DFT results

When F19Ga3Sn5 (I4cm, No. 108) is calculated with r²SCAN with spin–orbit coupling, the valence spin splitting is 0.00 meV and the conduction spin splitting is 6 meV.
When Rb2NaAlH6 (Fm-3m) is calculated with r²SCAN with spin–orbit coupling, the valence spin splitting is 0.00 meV, the valence spin splitting coefficient α is 0.00 eV Å, the conduction spin splitting is 0.00 meV and the conduction spin splitting coefficient α is 0.00 eV Å.
When HgNO2 (mercurous nitrite) (P2_1/c, No. 14) is calculated with r²SCAN with spin–orbit coupling, the valence spin splitting is 0.00 meV, the valence spin splitting coefficient α is 0.00 eV Å, the conduction spin splitting is 0.00 meV and the conduction spin splitting coefficient α is 0.00 eV Å.
We ran r²SCAN with spin–orbit coupling on BaCa2MgO8Si2 (P-3m1, No. 164) and found that its valence spin splitting is 0.00 meV, its valence spin splitting coefficient α is 0.00 eV Å, its conduction spin splitting is 0.00 meV and its conduction spin splitting coefficient α is 0.00 eV Å.
When Au3C6Cs2N6Na (P6_3/mmc, No. 194) is calculated with r²SCAN with spin–orbit coupling, the valence spin splitting is 0.00 meV, the valence spin splitting coefficient α is 0.00 eV Å, the conduction spin splitting is 0.00 meV and the conduction spin splitting coefficient α is 0.00 eV Å.
We ran r²SCAN with spin–orbit coupling on Bi2Li8Po (Immm, No. 71) and found that its valence spin splitting is 0.00 meV, its valence spin splitting coefficient α is 0.00 eV Å, its conduction spin splitting is 0.00 meV and its conduction spin splitting coefficient α is 0.00 eV Å.
When NaSe2 (sodium tetraselenide) (I-42d, No. 122) is calculated with r²SCAN with spin–orbit coupling, the valence spin splitting is 0.00 meV and the conduction spin splitting is 2 meV.
We ran r²SCAN with spin–orbit coupling on Ga2I8Sr (C2/m, No. 12) and found that its valence spin splitting is 0.00 meV, its valence spin splitting coefficient α is 0.00 eV Å, its conduction spin splitting is 0.00 meV and its conduction spin splitting coefficient α is 0.00 eV Å.
We ran r²SCAN with spin–orbit coupling on C2H8N5O3P (P2_1/c, No. 14) and found that its valence spin splitting is 0.00 meV, its valence spin splitting coefficient α is 0.00 eV Å, its conduction spin splitting is 0.00 meV and its conduction spin splitting coefficient α is 0.00 eV Å.
We ran r²SCAN with spin–orbit coupling on AuK2OTl (P2_1/m, No. 11) and found that its valence spin splitting is 0.00 meV, its valence spin splitting coefficient α is 0.00 eV Å, its conduction spin splitting is 0.00 meV and its conduction spin splitting coefficient α is 0.00 eV Å.
When CdGeK2Se4 (I-42m, No. 121) is calculated with r²SCAN with spin–orbit coupling, the valence spin splitting is 0.00 meV and the conduction spin splitting is 0.00 meV.
We ran r²SCAN with spin–orbit coupling on Ag2CeF8Zn (P-1, No. 2) and found that its valence spin splitting is 0.00 meV, its valence spin splitting coefficient α is 0.00 eV Å, its conduction spin splitting is 0.00 meV and its conduction spin splitting coefficient α is 0.00 eV Å.
When Mg2Na3O6Sb (C2/m, No. 12) is calculated with r²SCAN with spin–orbit coupling, the valence spin splitting is 0.00 meV, the valence spin splitting coefficient α is 0.00 eV Å, the conduction spin splitting is 0.00 meV and the conduction spin splitting coefficient α is 0.00 eV Å.
When Fr3Al2H9 (P63/mmc) is calculated with r²SCAN with spin–orbit coupling, the valence spin splitting is 0.00 meV, the valence spin splitting coefficient α is 0.00 eV Å, the conduction spin splitting is 0.00 meV and the conduction spin splitting coefficient α is 0.00 eV Å.
We ran r²SCAN with spin–orbit coupling on O6RbTe2Y (Pnma, No. 62) and found that its valence spin splitting is 0.00 meV, its valence spin splitting coefficient α is 0.00 eV Å, its conduction spin splitting is 0.00 meV and its conduction spin splitting coefficient α is 0.00 eV Å.
We ran r²SCAN with spin–orbit coupling on Ba5Bi2O10 (Cc, No. 9) and found that its valence spin splitting is 2 meV and its conduction spin splitting is 0.00 meV.
We ran r²SCAN with spin–orbit coupling on Cs2LiCo(CN)6 (Fm-3m) and found that its valence spin splitting is 0.00 meV, its valence spin splitting coefficient α is 0.00 eV Å, its conduction spin splitting is 0.00 meV and its conduction spin splitting coefficient α is 0.00 eV Å.
When AgBi2Se3Cl (P21/m) is calculated with r²SCAN with spin–orbit coupling, the valence spin splitting is 0.00 meV, the valence spin splitting coefficient α is 0.00 eV Å, the conduction spin splitting is 0.00 meV and the conduction spin splitting coefficient α is 0.00 eV Å.
When MgSe2Zr (P6_3/mmc, No. 194) is calculated with r²SCAN with spin–orbit coupling, the valence spin splitting is 0.00 meV, the valence spin splitting coefficient α is 0.00 eV Å, the conduction spin splitting is 0.00 meV and the conduction spin splitting coefficient α is 0.00 eV Å.
When Br6CdCsIn (P312, No. 149) is calculated with r²SCAN with spin–orbit coupling, the valence spin splitting is 11 meV and the conduction spin splitting is 0.00 meV.
When NaSr2InCl8 (P2/m) is calculated with r²SCAN with spin–orbit coupling, the valence spin splitting is 0.00 meV, the valence spin splitting coefficient α is 0.00 eV Å, the conduction spin splitting is 0.00 meV and the conduction spin splitting coefficient α is 0.00 eV Å.
We ran r²SCAN with spin–orbit coupling on C9H10N4O2S (P-1, No. 2) and found that its valence spin splitting is 0.00 meV, its valence spin splitting coefficient α is 0.00 eV Å, its conduction spin splitting is 0.00 meV and its conduction spin splitting coefficient α is 0.00 eV Å.
When AsK2Li4P (Pmm2, No. 25) is calculated with r²SCAN with spin–orbit coupling, the valence spin splitting is 0.00 meV and the conduction spin splitting is 0.00 meV.
When Na2CoCuH6 (P-3m1) is calculated with r²SCAN with spin–orbit coupling, the valence spin splitting is 0.00 meV, the valence spin splitting coefficient α is 0.00 eV Å, the conduction spin splitting is 0.00 meV and the conduction spin splitting coefficient α is 0.00 eV Å.
When BaAgP3O9 (P212121) is calculated with r²SCAN with spin–orbit coupling, the valence spin splitting is 4 meV and the conduction spin splitting is 0.00 meV.
We ran r²SCAN with spin–orbit coupling on Br4PbRa (P4/mmm, No. 123) and found that its valence spin splitting is 0.00 meV, its valence spin splitting coefficient α is 0.00 eV Å, its conduction spin splitting is 0.00 meV and its conduction spin splitting coefficient α is 0.00 eV Å.
We ran r²SCAN with spin–orbit coupling on C12H14N2 (P2_1, No. 4) and found that its valence spin splitting is 0.00 meV and its conduction spin splitting is 0.00 meV.
We ran r²SCAN with spin–orbit coupling on H9KNaRe (Pnma, No. 62) and found that its valence spin splitting is 0.00 meV, its valence spin splitting coefficient α is 0.00 eV Å, its conduction spin splitting is 0.00 meV and its conduction spin splitting coefficient α is 0.00 eV Å.
When N4OsSr2 (P2_1/m, No. 11) is calculated with r²SCAN with spin–orbit coupling, the valence spin splitting is 0.00 meV, the valence spin splitting coefficient α is 0.00 eV Å, the conduction spin splitting is 0.00 meV and the conduction spin splitting coefficient α is 0.00 eV Å.
When CaNa10Si12 (I-43m, No. 217) is calculated with r²SCAN with spin–orbit coupling, the valence spin splitting is 0.00 meV and the conduction spin splitting is 0.00 meV.
We ran r²SCAN with spin–orbit coupling on CaLa4O13Si3 (P6_3, No. 173) and found that its valence spin splitting is 0.00 meV and its conduction spin splitting is 0.00 meV.
When RbLaTeBr2 (Cmcm) is calculated with r²SCAN with spin–orbit coupling, the valence spin splitting is 0.00 meV, the valence spin splitting coefficient α is 0.00 eV Å, the conduction spin splitting is 0.00 meV and the conduction spin splitting coefficient α is 0.00 eV Å.